Calculated properties

V2O5 (vanadium(V) oxide) (space group Fdd2, No. 43), neutral H in an interstitial position (H_i), 28-atom cell
functional: HSEsol
computed widest DOS gap near the Fermi level EF: 2.380 eV
computed energy gap between occupied and unoccupied states: 1.930 eV
cell spin magnetic moment: 1 μ_B
largest single-site spin moment (m_max): 0.744 μ_B
measured: undoped V2O5 (Pmmn): band gap 2.2 eV (indirect)

CuBC4N4 (space group P-43m), As substituting for B, 1 in 4
functional: r²SCAN-L
computed widest DOS gap near the Fermi level EF: 2.410 eV
computed energy gap between occupied and unoccupied states: 2.410 eV

Mg2MnSe3 (space group Cm, No. 8), neutral Mn monovacancy (VMn), 30-atom cell
functional: BLYP
remark: not the ground state
computed widest DOS gap near the Fermi level EF: 1.170 eV
computed energy gap between occupied and unoccupied states: 0.000 eV

Ba2ZnO3 (space group C2/c, No. 15), Rb dopant on a Ba site (RbBa) (site 1 of 2), 1 in 8
functional: HSE06
remark: doubtful: the k-mesh, or the interpolation on it, may be too coarse
computed widest DOS gap near the Fermi level EF: 4.282 eV

TlCrC2O6 (space group R-3, No. 148), neutral Cr self-interstitial (Cr_i), 30-atom cell
functional: HSE06
computed widest DOS gap near the Fermi level EF: 1.925 eV
computed energy gap between occupied and unoccupied states: 1.925 eV
cell spin magnetic moment: 15 μ_B
largest single-site spin moment (m_max): 3.640 μ_B

Cd2Zn3S2Se3 (space group Cm, No. 8), neutral Zn monovacancy (VZn) (next to 3 S and 1 Se), 30-atom cell
functional: AM05
remark: doubtful: the moment doesn't fit the electron count, so bands are partly filled on this k-mesh
computed widest DOS gap near the Fermi level EF: 1.124 eV
computed energy gap between occupied and unoccupied states: 0.000 eV

CaBi2O4 (space group C2/m, No. 12)
functional: SCAN0
computed widest DOS gap near the Fermi level EF: 3.705 eV
computed energy gap between occupied and unoccupied states: 3.705 eV

chalcopyrite cadmium germanium phosphide (space group I-42d, No. 122)
functional: CAM-B3LYP
computed widest DOS gap near the Fermi level EF: 4.043 eV
computed energy gap between occupied and unoccupied states: 4.043 eV
measured: band gap 1.8 eV

Ag5InF8 (space group C2/m, No. 12)
functional: HSE06
computed widest DOS gap near the Fermi level EF: 2.333 eV
computed energy gap between occupied and unoccupied states: 2.333 eV

chalcopyrite copper aluminum telluride, Cd dopant on a Cu site (CdCu), 1 in 8
functional: LDA
computed widest DOS gap near the Fermi level EF: 1.027 eV
computed energy gap between occupied and unoccupied states: 0.000 eV
measured: undoped CuAlTe2 (chalcopyrite, I-42d): band gap 2.06 eV (300 K)

rhombohedral BaTiO3 (space group R3m)
functional: SCAN+rVV10
computed widest DOS gap near the Fermi level EF: 2.879 eV
computed energy gap between occupied and unoccupied states: 2.879 eV
measured: BaTiO3 (perovskite, P4mm): band gap 3.3 eV (approximate)

cubic perovskite cesium calcium hydride, neutral H monovacancy (VH), 40-atom cell
functional: HSE06@PBE
computed widest DOS gap near the Fermi level EF: 2.965 eV
computed energy gap between occupied and unoccupied states: 1.183 eV
cell spin magnetic moment: 1 μ_B
largest single-site spin moment (m_max): 0.029 μ_B